DFT results

| Formula | Symmetry | Case | Theory | Remark | Result |
|---|---|---|---|---|---|
| amorphous In-Ga-Zn-O (In:Ga:Zn = 2:2:1) | - | Ga atom (neighbours O at 1.86, 1.88 and 1.90 Å; H at 1.58 Å; nearest metal Zn at 3.08 Å; 1.58 Å from the defect) at interstitial H (charge -1; as H on metal; nearest metals Ga at 1.6 Å, In at 2.5 Å, Zn at 3.3 Å, Zn at 3.3 Å and In at 3.3 Å) | r²SCAN | such values missed their lab check; a learned potential made the glass; usually not the lowest form at this charge | C_Q(⁷¹Ga) -15.3 MHz; EFG asymmetry parameter η 0.40 |
| Si | - | nitrogen–carbon defect pair (N_i–C_Si), charge -1, Cs symmetry, local vibrational mode: the highest of 5, an asymmetric Si-N-Si stretch | r²SCAN | - | ν_harm(¹⁵N) − ν_harm(¹⁴N) for isotopic substitution of the defect N -34.4 1/cm |
| monoclinic Ga2O3 | - | rhenium replacing gallium, in its lowest form at each charge | HSE | the supercell may bias an open shell's anisotropy; not checked against measurements | lowest diagonal component of the elastic dipole tensor in its principal axes, for charge state +3 and a Fermi level at the valence band edge (positive if it swells the crystal) 2.9 eV; intermediate principal value of the elastic dipole tensor (positive = expansive) for charge state +3, Fermi level at the VBM 9.2 eV; maximum eigenvalue of the elastic dipole tensor Pij for q = +3 and EF = E_VBM (positive = expansive) 10.3 eV |
| reaction Ta((CH3)3CN)(N(CH3)2)3(g) + 2 SiH3N(CH3)2(g) → TaSi2(s) + CH3C(CH2)CH3(g) + 4 CH3NCH2(g) + 2 HCN(g) + 15/2 H2(g) | - | - | ωB97M(2) with measured sublimation enthalpies and rev-vdW-DF2's formation energy of the solid | the same calculation in ωB97M-V missed its lab check | reaction enthalpy at 298 K 8.38 eV |
| neutral Mg atom interacting with a neutral I atom in vacuum | - | lowest electronic state found, spin-unrestricted | scalar-relativistic r2SCAN | - | expectation value of S² at a separation of 0.2 Å 0.75; expectation value of S² at a separation of 0.25 Å 0.75; expectation value of S² at a separation of 0.3 Å 0.75; expectation value of S² at a separation of 0.35 Å 0.75; expectation value of S² at a separation of 0.4 Å 3.76; expectation value of S² at a separation of 0.45 Å 3.76 |
| HfCp(NMe2)3 adsorbed on amorphous InGaZnO4 with 6.9 OH per nm² | - | coverage 0.86 per nm², intact | rev-vdW-DF2//r2SCAN+rVV10 | not checked against measurements; one small patch, and a learned potential made the glass; the surface is metastable, as it has a lower form | adsorption energy, defined as E(adsorbate/surface) − E(surface) − E(free adsorbate) -2.13 eV |
| HNMe2 adsorbed on Ge(100)-(2×1), with one OH and one H on each dimer, and every OH on the same side of the row | - | coverage 0.78 per nm², intact | r2SCAN+rVV10 | - | net Bader charge of the adsorbate 0.07 e; vacuum level shift upon adsorption -0.32 eV |
| H2 adsorbed on Ru(0001) already carrying 13.8 H adatoms per square nanometre | - | 1.02 nm² cell | rev-vdW-DF2 | - | net Bader charge of the adsorbate -0.04 e; change in work function due to adsorption -0.19 eV; highest harmonic vibrational frequency of the adsorbate 2120 1/cm |
| uncovered (110) face of tantalum | - | O atom (in CH3O; bonded to C, and to 3 Ta of the surface) of reacted MeOH (split into CH3O (on Ta) and H (on Ta)), coverage 0.81 per nm² | RPBE ΔSCF on r2SCAN+rVV10 geometries | not checked against measurements; other products may be lower | core-level O 1s binding-energy shift (relative to O bonded to H and C in gaseous MeOH, after adding the adsorbate-free surface's work function) -1.95 eV |
| SiCl(CH3)3(ads) → Si(CH3)3(ads) + Cl(ads) on the Cu(111) surface | - | - | optB88-vdW//rev-vdW-DF2 | the same calculation in rev-vdW-DF2 missed its lab check | intrinsic activation energy of the surface step, from the adsorbed reactant 1.05 eV; transition-state energy referenced to the vapour-phase reactant 0.49 eV |
| amorphous In-Ga-Zn oxide (In:Ga:Zn = 1:3:6) | - | O atom (bonded to 2 In and 1 Zn; 3.24 Å from the defect) at an O vacancy (charge 0; the missing O was bonded to 1 Ga and 3 Zn; nearest metals Zn at 1.5 Å, Ga at 1.5 Å, Zn at 2.0 Å, Zn at 2.3 Å and Zn at 3.4 Å) | r²SCAN | such values missed their lab check; a learned potential made the glass | ¹⁷O quadrupole coupling constant (C_Q) 5.98 MHz; EFG asymmetry parameter η 0.34 |
| 4H-SiC | - | oxygen–carbon defect pair (O_i–C_i), 4H polytype, charge +2, Cs symmetry, atom: the defect's C, with 2 C and 1 Si as neighbours | r²SCAN | further local modes may be missing | Einstein frequency along the stiffest axis (all other atoms fixed) 1292 1/cm; single-atom vibrational frequency along the axis of intermediate stiffness with all other atoms frozen 898 1/cm; Einstein-oscillator wavenumber ν̃_E for one atom vibrating along its axis of smallest force constant in an otherwise rigid lattice 574 1/cm |
| amorphous SiO2 surface with an OH density of 4.1 nm⁻² | - | reaction O-H* + AlMe3 → O-AlMe2* + CH4 (AlMe3 = trimethylaluminium) at a full inhibitor layer of acetic acid (bound by AcOH + OH* → C2H3O2* + H2O; 3.4 per nm²), 1.45 nm² cell, gas at 10 Pa | transition-state theory on r2SCAN+rVV10 | not checked against measurements; one patch of a glass that a learned potential made; the slab has a lower form; with estimated vibrations | log10 k_des (k_des in s⁻¹) for the gaseous product at 250 °C 12.3; log10 of the reactive sticking coefficient at 250 °C -3.9 |
| a free-standing (-111) film of 3 cation layers cut from monoclinic (P21/c) ZrO2 | - | with 4 H2O taken up on each face per 44 Å² cell | one-shot HSE06 on r2SCAN+rVV10 orbitals and geometries | not checked against measurements; some molecules are loosely bound and turn easily; sensitive to the arrangement of H; the k-mesh can miss a band edge | EEA from the bulk CB edge on the high-vacuum-level side of the film 1.98 eV; electron affinity χ of the lower-E_vac face, referenced to the bulk conduction band minimum 1.06 eV |
| reaction AlCpI* → Al(Cp)* + I* on Al/Rh-terminated RhAl(110) | - | - | RPBE//rev-vdW-DF2 | this method puts whole depositions too far uphill | reaction energy for separately adsorbed reactants and products -1.05 eV |
| aqueous conversion of [TiO(OH)4]²⁻ (distorted square pyramidal, singlet) to [TiO2(OH)2]²⁻ (tetrahedral, singlet) | - | balanced by liquid water | PBE0-D3(BJ)/SMD//B3LYP-D4 with no outer waters | not checked against measurements | standard Gibbs energy difference (products − reactants) at 25 °C 13.7 kJ mol⁻¹ |
| cobalt oxide CoO | R3m, rhombohedral | - | rev-vdW-DF2 | not checked against measurements; has imaginary modes; open d shells are described poorly without a U | ΔfH at T = 298 K, harmonic, referenced to Co(s) + O2(g) at p(O2) = 1 bar -0.786 eV per atom |
| rutile GeO2 | P42/mnm | N on O's site next to a vacancy of O, in its lowest form at each charge | r²SCAN | its two charges lie on unlike sites or axes; not checked against measurements | (−/+) level relative to the valence band maximum 2.16 eV; pressure coefficient of the energy separation from the VBM up to the (+1/-1) level 3 meV/GPa; linear pressure coefficient of E_CBM − ε(+1/-1) 48 meV/GPa |
| gas-phase reaction In(SiMe3)3 → In(SiMe3)2 + SiMe3 | - | - | PBE0-D3(BJ) | - | d_reactant(In-Si), leaving ligand 2.600 angstrom; total Wiberg-Mayer bond index to the leaving ligand 0.91; relaxed force constant (1/compliance constant) of the scissile bond 109 N/m; sum of Bader atomic charges over the leaving ligand in the reactant -0.12 e; electronic dissociation energy to unrelaxed fragments 251 kJ mol⁻¹ |
| amorphous In-Ga-Zn-O (In:Ga:Zn = 2:1:1) | - | O atom (bonded to 2 In, 1 Ga and 1 Zn; 3.02 Å from the defect) at an O vacancy (charge 0; the missing O was bonded to 3 In and 1 Ga; nearest metals In at 1.5 Å, In at 1.9 Å, Ga at 2.4 Å, In at 2.8 Å and Zn at 3.2 Å) | LAK on r2SCAN geometries | such values missed their lab check; a learned potential made the glass; includes a lasting rearrangement of the glass | ¹⁷O quadrupole coupling constant (C_Q) 1.98 MHz |
| Ti(C6H6)2 adsorbed on N/Ti-terminated TiN(100) | - | - | rev-vdW-DF2 | this method missed its lab check | energy of adsorption (negative = exothermic) -0.93 eV; formation energy relative to Ti(s), CH4(g) and H2(g) 11.67 eV |
| gas-phase reaction SiI3N(C(CH3)(NCH3))(CH3) → SiI2N(C(CH3)(NCH3))(CH3) + I | - | - | a collision-limit estimate on r2SCAN-D4//PBE0-D3(BJ) with Lindemann falloff | not checked against measurements | lg(k_upper / s⁻¹) at 300 °C, 100 Pa of N2 -5.2 |
| gas-phase dissociative ionization e⁻ + CoCp(OH2) → Co(OH2) + Cp⁺ + 2 e⁻ | - | - | r2SCAN-D4//ωB97X-D3(BJ) | not checked against measurements | thermodynamic energy threshold E_thr at 0 K 11.52 eV |
| H2PO4⁻-assisted hydrolysis of the Si–N bond in Si(NH2)2(OH)-NHSiH3 (a silicon nitride cluster model) in aqueous solution | - | 3 further explicit waters, etchant at 1 mol/L, associative path | ωB97M-V/SMD//B3LYP-D4 | this method missed its lab check | Eel(reactant complex) − Eel(separated reactants) -55.0 kJ mol⁻¹; relative electronic energy of TS1 (Si–O bond forming, separated reactants = 0) -27.9 kJ mol⁻¹; electronic energy ΔE of the first intermediate (an adduct) with the separated reactants as zero -104.2 kJ mol⁻¹; electronic energy of the second saddle point (2 H transferred) relative to the separated-reactant asymptote -50.4 kJ mol⁻¹; electronic energy of the second intermediate (adduct) relative to the isolated reactants -108.2 kJ mol⁻¹; relative electronic energy of TS3 (Si–O bond forming, separated reactants = 0) -68.9 kJ mol⁻¹ |
| gas-phase formation of a rearranged O2CH⁺ ion via e⁻ + Co(O2CH)2 → Co(O2CH) + O2CH⁺ + 2e⁻ | - | - | PBE0-D3(BJ)//ωB97X-D3(BJ) | not checked against measurements | thermodynamic energy threshold E_thr at 0 K 12.38 eV |
| bare W(110) | - | ordered monolayer of the phosphonic acid C10H6F17O3P (R-PO(OH)2 → RPO3H* + ½ H2, R = 1H,1H,2H,2H-perfluorodecyl), 2.36 molecules per nm², 1 per cell | rev-vdW-DF2 | not checked against measurements | monolayer formation energy per molecule from the uncoated substrate and the vapor (negative values favorable) -3.15 eV; ΔE_rxn per unit area (vs uncoated surface + gas, negative if exothermic) -7.4 eV/nm²; Φ_bare 5.05 eV |
| monoclinic HfO2 | P21/c | P on Hf's site, charge -1, atom: O with 3 Hf at 2.06 to 2.11 Å, 2.8 Å from the defect | r²SCAN | - | QTAIM atomic charge of O in the ground state -1.28 e; O Bader charge variation ΔQ with respect to the perfect lattice 0.07 e |
| gas-phase dissociative ionization e⁻ + InMe2(OH) → InMe2⁺ + OH + 2 e⁻ | - | - | r2SCAN-D4//ωB97X-D3(BJ) | not checked against measurements | thermodynamic energy threshold E_thr at 0 K 9.75 eV |
| atomic H adsorbed on bare tetragonal W2N(001), of the β-Mo2N type | - | coverage 0.68 per nm² | RPBE | the same calculation in r2SCAN+rVV10 missed its lab check; the surface is metastable, as it has a lower form | adsorption energy, defined as E(adsorbate/surface) − E(surface) − E(free adsorbate) -2.83 eV; adsorption energy referenced to half a gas-phase H2 molecule -0.54 eV |
| all-amorphous HfO2-on-SiO2 stack | - | model's 23 Hf atoms bonded to six O in the amorphous HfO2 in a stack | PBEsol on HSE06 geometries | atoms' shifts narrowly missed their lab check; one small model of the interface; the frozen core made Hf's shifts 21% too large in test molecules | mean Hf 4f chemical shift (initial state) from the average binding energy in the bulk-like region of the amorphous HfO2 0.00 eV; lowest initial-state Hf 4f BE shift with respect to the average line position inside the a-HfO2 -0.38 eV; highest initial-state contribution to the hafnium 4f binding-energy shift relative to the mean line inside the a-HfO2 0.68 eV |
| Cu2O(100) surface bearing 5.6 bridging OH groups per nm², representing the native oxide of copper | - | reaction O-H* + Ru(EtCp)(dmpd) → O-Ru(EtCp)* + Hdmpd (Ru(EtCp)(dmpd) = (2,4-dimethylpentadienyl)(ethylcyclopentadienyl)ruthenium), 1.43 nm² cell | optB88-vdW//r2SCAN+rVV10 | r2SCAN+rVV10 missed its lab check on barriers; the saddle may be that of another motion | energy of the transition state with respect to the separated reactants 0.04 eV |
| the Al adatom on Al-terminated D022 Al3Hf(001) | - | top atoms shifted to the lowest form found in the cut's own cell | r2SCAN + transition-state theory with r2SCAN vibrations | this method missed its lab check on pure metals' adatoms | log10 of the defect diffusion coefficient in cm²/s at 300 °C -9.5; log10(δD_s / cm³ s⁻¹) at 100 °C, stoichiometric crystal -25.3; log10(δD_s / cm³ s⁻¹) at 300 °C, stoichiometric crystal -20.0; log10(δD_s / cm³ s⁻¹) at 400 °C, stoichiometric crystal -18.6 |